DFT results

We ran r²SCAN+rVV10 on LiOH (P4/nmm) and found that its computed Eg (direct) is 4.89 eV.
We ran r2SCAN on W2Ni3B (P6_3/mmc) and found that its atomic volume is 11.2 Å^3/atom.
We ran HSE06 on TlLa2Cl7 (C2/m) and found that its atomic volume is 26.9 Å^3/atom.
We ran r2SCAN on CdZnTe2 (I-42d) and found that its atomic volume is 31.7 Å^3/atom.
When SrGeP2 (I-42d) is calculated with r²SCAN+rVV10, the K0 is 55 GPa.
We ran r²SCAN+rVV10 on Bi2Th5S13 (R-3m) and found that its atomic volume is 29.0 Å^3/atom.
We ran PBEsol+DMFT at 600 K, paramagnetic on RbCoCl3 (P4/mmm) (double counting: following, kelvin: 600) and found that its DMFT gap in the paramagnetic phase is 3.0 eV, its DMFT long-time local moment along one axis in the paramagnetic state, maximum over sites is 2.9 Bohr magnetons and its largest equal-time local moment along one axis in DMFT is 2.90 Bohr magnetons.
When AgInSnSe4 (Imma) is calculated with r²SCAN+rVV10, the magnetic moment per atom is 0.00 Bohr magnetons per atom.
We ran HSE06 on LiGeP (R3m) and found that its computed bandgap energy is 0.74 eV.
We ran r²SCAN+rVV10 on RbPt2RhS6 (P-31m) and found that its formation energy is -0.69 eV per atom.
We ran r2SCAN on K2Ta3Se9 (Cm) (spin polarization neglected) and found that its crystallographic density Dx is 5.15 g/cm^3, its cohesive energy per atom is 4.39 eV per atom and its density of states at the Fermi energy is 0.182 per eV per atom.
When CdFe2S4 (I-42m) is calculated with r2SCAN, the formation energy is -0.56 eV per atom.
When Ra2AcNbO6 (C2/m) is calculated with HSE06, the computed bandgap energy is 4.51 eV.
When Hf7O8N4 (P1) is calculated with r²SCAN+rVV10, the crystallographic density Dx is 10.58 g/cm^3 and the energy relative to competing phases is 28 meV/atom.
When Cs3O(CN) (R3c) is calculated with r2SCAN, the crystallographic density Dx is 3.95 g/cm^3, the energy relative to competing phases is 137 meV/atom and the cohesive energy per atom is 3.61 eV per atom.
We ran PBEsol with Hubbard-I f levels on A-type Yb2O3 and found that its computed Hubbard-I band gap, where it vanishes or is determined by a 4f level is 4.1 eV.
When Eu2PBr (R-3m) is calculated with r²SCAN+rVV10, the maximum magnetic moment on an individual atom is 6.80 Bohr magnetons, the saturation magnetic polarisation Js is 1.44 T, the absolute value of the spin polarization at EF is 96 % and the energy gain of the FM state over the most stable alternative spin configuration is 5 meV per magnetic atom.
When Li5BiS4 (R-3m) is calculated with r²SCAN+rVV10, the formation energy is -1.23 eV per atom.
We ran r2SCAN on Suzuki-type Na6MnCl8 and found that its formation energy is -2.01 eV per atom.
We ran r²SCAN+U on Fe2GeO5 (P-1) and found that its maximum magnetic moment on an individual atom is 3.90 Bohr magnetons, its saturation magnetic polarisation Js is 0.00 T and its energy gain of the FM state over the most stable alternative spin configuration is -103 meV per magnetic atom.
We ran r2SCAN on AlNbN2 (P63/mmc) and found that its formation energy is -1.40 eV per atom.
We ran derived from the RPA on formation and cohesion (on PBEsol's orbitals) on AuCu3-type LaTl3 and found that its RPA-calculated compound formation energy ΔEf per Tl is -0.53 eV.
We ran r2SCAN on Ca2La2Sn3 (I213) and found that its crystallographic density Dx is 5.16 g/cm^3, its cohesive energy per atom is 3.87 eV per atom and its density of states at the Fermi energy is 0.80 per eV per atom.
When Li4Au3 (I-43d) is calculated with PBE, the atomic volume is 16.7 Å^3/atom.